{"formula": "IGZO", "sg": "R3m", "case": "under uniaxial strain of -3% in the [112̄0] direction", "xc": "hybrid DFT (HSE06)", "calculated band gap Eg [eV]": 3.0, "lab value": "unstrained InGaZnO4 (R-3m): band gap 3.5 eV (single crystal)"}
{"formula": "Al₄Ag", "sg": "R3̄m", "xc": "DFT-PBEsol", "basal-plane resistivity due to electron-phonon scattering at 300 K [μΩ-cm]": 4.835, "phonon resistivity ρph parallel to c at T = 300 K [μΩ-cm]": 5.502, "electron-phonon coupling parameter": 0.376, "average distance an electron travels between collisions at 300 K [nm]": 17.31}